C12H9ClN2O4 (P-1) | r²SCAN+rVV10 | mean Bader charge (C): 0.17 e | mean Bader charge (H): 0.16 e | mean Bader charge (O): -1.05 e | mean Bader charge (N): -1.32 e | mean Bader charge (Cl): 3.29 e
PuFe2GeC (No. 63) | r2SCAN | mean Bader charge (Pu): 1.60 e | mean Bader charge (Fe): 0.28 e | mean Bader charge (Ge): -0.71 e | mean Bader charge (C): -1.45 e
GdTaC2 (R-3m) | r2SCAN | mean Bader charge (Gd): 1.61 e | mean Bader charge (Ta): 2.08 e | mean Bader charge (C): -1.85 e
In2GaF8 (No. 12) | r2SCAN | mean Bader charge (In): 2.00 e | mean Bader charge (Ga): 2.19 e | mean Bader charge (F): -0.77 e
Sc4Sb2TeSe (No. 10) | r2SCAN | mean Bader charge (Sc): 1.57 e | mean Bader charge (Sb): -1.68 e | mean Bader charge (Te): -1.42 e | mean Bader charge (Se): -1.51 e
Ti2AgN (Cmcm) | r2SCAN | mean Bader charge (Ti): 1.42 e | mean Bader charge (Ag): -0.89 e | mean Bader charge (N): -1.94 e
BaAuZn (No. 194) | r2SCAN | mean Bader charge (Ba): 1.26 e | mean Bader charge (Au): -1.19 e | mean Bader charge (Zn): -0.07 e
MgHfRhCu (No. 216) | r2SCAN | mean Bader charge (Mg): 1.58 e | mean Bader charge (Hf): 1.55 e | mean Bader charge (Rh): -2.08 e | mean Bader charge (Cu): -1.05 e
IrCu4Zn3 (No. 71) | r2SCAN | mean Bader charge (Ir): -0.90 e | mean Bader charge (Cu): -0.04 e | mean Bader charge (Zn): 0.36 e
La2NiSi2 (No. 12) | r2SCAN | mean Bader charge (La): 1.38 e | mean Bader charge (Ni): -0.73 e | mean Bader charge (Si): -1.01 e
C16H14O4 (No. 9) | r²SCAN+rVV10 | mean Bader charge (C): 0.23 e | mean Bader charge (H): 0.07 e | mean Bader charge (O): -1.18 e
PbInS2Cl (No. 11) | r²SCAN+rVV10 | mean Bader charge (Pb): 1.09 e | mean Bader charge (In): 1.45 e | mean Bader charge (S): -0.94 e | mean Bader charge (Cl): -0.66 e